Simulation summary

We ran RPBE on the (001) surface of ordered Hf₀.₈Zr₀.₂N (#87) (remark: on (001), O next to Hf, H to Hf and N) and found that its activation barrier Ea for H₂O(ads) dissociation calculated with the RPBE functional is 0.29 eV and its ETS for H₂O dissociation in RPBE is -0.11 eV.
When the (101̄0) surface of Hf₅CuSb₃ (hafnium copper antimonide) (#193) is calculated with RPBE (remark: on (10−10), next to Hf), the activation barrier Ea for H₂O(ads) dissociation calculated with the RPBE functional is 0.44 eV, the ETS for H₂O dissociation in RPBE is -0.05 eV and the dissociative chemisorption energy of H₂O with fragments on neighbouring sites at the RPBE level is -2.34 eV.
We ran RPBE on the (0001) surface of LaB2C (R-3m) (remark: on the second side of (0001), O next to La, H to B and La) and found that its activation barrier Ea for H₂O(ads) dissociation calculated with the RPBE functional is 0.35 eV, its ETS for H₂O dissociation in RPBE is -0.28 eV and its dissociative chemisorption energy of H₂O with fragments on neighbouring sites at the RPBE level is -1.90 eV.
When the (111) surface of Nb3Ni (Pm-3n) is calculated with RPBE (remark: on (111), O next to Nb, H to Nb and Ni), the activation barrier Ea for H₂O(ads) dissociation calculated with the RPBE functional is 0.38 eV, the ETS for H₂O dissociation in RPBE is -0.29 eV and the dissociative chemisorption energy of H₂O with fragments on neighbouring sites at the RPBE level is -1.73 eV.
When the (010) surface of intermetallic La₂Ir₃Al₅ (#72) is calculated with RPBE (remark: on (010), O next to Al and La, H to Al, Ir and La), the activation barrier Ea for H₂O(ads) dissociation calculated with the RPBE functional is 0.44 eV and the ETS for H₂O dissociation in RPBE is -0.043 eV.
When the (111) surface of TaWB2 (Amm2) is calculated with RPBE (remark: on the TaB side of (111), O next to Ta, H to B and Ta), the activation barrier Ea for H₂O(ads) dissociation calculated with the RPBE functional is 0.50 eV, the ETS for H₂O dissociation in RPBE is -0.16 eV and the dissociative chemisorption energy of H₂O with fragments on neighbouring sites at the RPBE level is -1.39 eV.